Simulation summary

Task: estimate the r²SCAN result for BaSr(CO3)2 (C2/c) (at 300 K).
Answer: lattice thermal conductivity within one 100 nm grain (a) 1.3 W/(m K), lattice thermal conductivity within one 100 nm grain (b) 1.3 W/(m K) and lattice thermal conductivity within one 100 nm grain (c) 1.2 W/(m K)

Task: estimate the r²SCAN result for BaIr4In2Ge4 (I-42m).
Answer: field gradient Vzz (Ir) -16.1 ×10²¹ V/m² and field gradient's asymmetry (Ir) 0.16

Q: What does r²SCAN give for ScPtGaGe (Cmc21)?
A: The field gradient Vzz (Pt) is 10.9 ×10²¹ V/m² and the field gradient's asymmetry (Pt) is 0.08.

Q: What does r2SCAN+U give for Cu3TiO4 (C2/m)?
A: The net moment is 0.00 μB per atom.

Task: estimate the r²SCAN result for the 197Au Mössbauer spectrum of BaAu2Zn (Pnma).
Answer: quadrupole splitting (Au) -3.11 mm/s, field gradient Vzz (Au) -26.1 ×10²¹ V/m² and field gradient's asymmetry (Au) 0.88

Q: What does r2SCAN+rVV10 give for Rb6ReP4 (P63mc)?
A: The energy of formation is -0.47 eV per atom.

Q: What does r²SCAN give for the 197Au Mössbauer spectrum of Pd6AuSb (P4/mmm)?
A: The quadrupole splitting (Au) is -0.08 mm/s, the field gradient Vzz (Au) is -0.77 ×10²¹ V/m² and the field gradient's asymmetry (Au) is 0.00.

Task: estimate the HSE06 result for NaAgInCl6 (P312).
Answer: sizes of the largest moments within atomic spheres (Ag) 0.43 μB

Q: What does r2SCAN+SOC give for RbCaFe4As4 (P4/mmm)?
A: The magnetic anisotropy constant is 0.23 MJ/m³ and the magnetic anisotropy energy is 0.075 meV per magnetic atom.

Task: estimate the r²SCAN result for Y2AuAs (Cmcm).
Answer: field gradient Vzz (Au) -38.7 ×10²¹ V/m², field gradient's asymmetry (Au) 0.21, quadrupole coupling size (Au) 512 MHz and highest NQR line (Au) 258 MHz

Task: estimate the HSE06+SOC result for holes in Cu2CdSiSe2S2 (Fmm2).
Answer: Seebeck coefficient at 300 K (doping 1e+18 per cm³) 550 μV/K, Seebeck coefficient at 300 K (doping 1e+19 per cm³) 358 μV/K, Seebeck coefficient at 300 K (doping 1e+20 per cm³) 203 μV/K and Seebeck coefficient at 300 K (doping 1e+21 per cm³) 107 μV/K

Q: What does r²SCAN give for CuAl2AsSe2 (I-4m2) (remark: signs depend on the cell's orientation)?
A: The electrons' part of the Pockels coefficient (r51) is -0.16 pm/V and the electrons' part of the Pockels coefficient (r13) is -0.17 pm/V.

Task: estimate the HSE06 result for interstitial Au in amorphous LaAlO3 (mean over sites) (remark: this method failed its lab check; a learned potential made the glass).
Answer: transition level above valence band (+2/+1) 0.79 eV, transition level below conduction band (+2/+1) 4.48 eV, transition level above valence band (+1/0) 3.50 eV, transition level below conduction band (+1/0) 1.77 eV, transition level above valence band (0/-1) 2.61 eV and transition level below conduction band (0/-1) 2.65 eV

Task: estimate the r2SCAN+SOC result for holes in monoclinic lithium stannate (C2/c).
Answer: highest power factor over relaxation time (600 K) 51 ×10¹⁰ W/(m K² s) and highest power factor over relaxation time (900 K) 52 ×10¹⁰ W/(m K² s)

Q: What does r²SCAN give for YRh2IrC (P4/mmm)?
A: The quadrupole coupling size (Ir) is 240 MHz and the highest NQR line (Ir) is 120 MHz.

Q: What does r2SCAN+rVV10 give for WS2 monolayer in contact with 1T-TaS2?
A: The change of vacuum level on adding the sheet is -0.124 eV.

Q: What does HSE06+SOC give for α-Al4SiC4?
A: The undoped Seebeck coefficient (a, 900 K) is -730 μV/K.

Task: estimate the r²SCAN result for the 193Ir Mössbauer spectrum of Ca2IrPtSn4 (Amm2).
Answer: quadrupole splitting (Ir) -1.44 mm/s, field gradient Vzz (Ir) -8.44 ×10²¹ V/m² and field gradient's asymmetry (Ir) 0.82

Task: estimate the HSE06 with a spin-orbit shift result for a SnSe/PbI2 van der Waals heterostructure.
Answer: computed lower sheet's gap 2.450 eV and computed upper sheet's gap 1.510 eV

Task: estimate the r²SCAN result for the 193Ir Mössbauer spectrum of C15 YbIr2.
Answer: quadrupole splitting (Ir) -3.06 mm/s, field gradient Vzz (Ir) -19.8 ×10²¹ V/m² and field gradient's asymmetry (Ir) 0.01

Task: estimate the r²SCAN result for NiIrAu (P4/nmm).
Answer: quadrupole coupling size (Ir) 17.8 MHz, highest NQR line (Ir) 8.90 MHz, field gradient Vzz (Au) 7.98 ×10²¹ V/m², field gradient's asymmetry (Au) 0.00, quadrupole coupling size (Au) 106 MHz and highest NQR line (Au) 52.8 MHz

Q: What does r2SCAN+SOC give for Zr2Fe3Ni4 (C2/m)?
A: The orbital moments (spins along [104], Zr) is -0.010 μB, the orbital moments (spins along [104], Ni) is 0.029 μB and the orbital moments (spins along b, Zr) is -0.016 μB.

Task: estimate the r2SCAN with HSE06 band edges result for Nb substituting for Zr in Zr2ON2 (P1) (1a site at x = 0.0, y = 0.49, z = 0.51, growth conditions giving the lowest defect formation energy) (remark: further charges may be stable).
Answer: formation energy with Fermi level at valence band top (charge +1) -1.48 eV

Task: estimate the r²SCAN result for CuAuAl (I4mm).
Answer: field gradient Vzz (Au) -23.0 ×10²¹ V/m² and field gradient's asymmetry (Au) 0.00